Computed values

crystal	space group	functional	theoretical E_g (direct) [eV]	theoretical fundamental gap including spin–orbit effects [eV]
BiInTe	P2_1/m, monoclinic	HSE06	0.80	0.21